Computed values

Task: estimate the DFT (PBEsol) result for FeCaOTe (P21/m) (remark: doubtful).
Answer: electron band mass 2.29 m0

Q: What does r2SCAN+SOC give for KZrF5 (potassium zirconium fluoride) (Immm) (remark: doubtful)?
A: The electron band mass is 2.83 m0.

Task: estimate the PBEsol+U result for Ba2CdO3 (barium cadmium oxide) (Immm) (remark: doubtful).
Answer: electron band mass 0.58 m0

Q: What does DFT (PBEsol) give for GaAl4As5 (gallium aluminum arsenide) (I-4m2) (remark: doubtful)?
A: The electron band mass is 0.32 m0.

Q: What does DFT (PBEsol) give for Y4N2Br3Cl3 (Cm)?
A: The electron band mass is 1.37 m0.

Task: estimate the HISS result for Al3GaP2AsSb (Pmm2).
Answer: electron band mass 0.27 m0

Q: What does MGGAC give for PdRb2F3I (Amm2)?
A: The electron band mass is 1.22 m0.

Task: estimate the r2SCAN meta-GGA result for Al3P2As (Pmn21) (remark: doubtful).
Answer: electron band mass 0.32 m0

Task: estimate the DFT (PBEsol) result for NaLuRuH6 (sodium lutetium ruthenium hydride) (F-43m).
Answer: electron band mass 0.62 m0

Task: estimate the r2SCAN+D3(BJ) result for InAl4Sb5 (indium aluminum antimonide) (I-4m2).
Answer: electron band mass 0.30 m0

Q: What does optB88-vdW give for ScGa2AlN4 (scandium gallium aluminum nitride) (P-4m2)?
A: The electron band mass is 0.28 m0.

Task: estimate the DFT (PBEsol) result for Ba2La2O5 (barium lanthanum oxide) (C2/m).
Answer: electron band mass 0.82 m0

Q: What does rMGGAC give for Ca2GaNbO6 (I4/m) (remark: doubtful)?
A: The electron band mass is 2.22 m0.

Q: What does r2SCAN meta-GGA give for RbNaZn2Sb2 (rubidium sodium zinc antimonide) (P-3m1)?
A: The electron band mass is 0.08 m0.

Q: What does TASK give for MgHgO2 (R-3m) (remark: doubtful)?
A: The electron band mass is 0.57 m0.

Task: estimate the r2SCAN meta-GGA result for Rb2NaAlF6 (rubidium sodium aluminum fluoride) (P-3m1).
Answer: electron band mass 0.59 m0

Q: What does r2SCAN meta-GGA give for CaSnPb3S5 (calcium tin lead sulfide) (Imm2)?
A: The electron band mass is 0.28 m0.

Q: What does vdW-DF-C09 give for As4S5 (P21)?
A: The electron band mass is 0.80 m0.

Q: What does SOGGA give for MoGaO4F (P4/nmm)?
A: The electron band mass is 1.38 m0.

Q: What does MS1 give for NaLaHf2O6 (sodium lanthanum hafnium oxide) (R3)?
A: The electron band mass is 1.73 m0.

Task: estimate the HISS result for Al4In2N3P3 (P3m1).
Answer: electron band mass 0.20 m0

Task: estimate the r2SCAN+rVV10 result for YGaTe3 (yttrium gallium telluride) (Cmc21).
Answer: electron band mass 0.28 m0

Q: What does optB86b-vdW give for NaAgC2 (P4/mmm)?
A: The electron band mass is 0.36 m0.

Q: What does HSE06 hybrid DFT give for KIBr2 (R-3m)?
A: The electron band mass is 0.78 m0.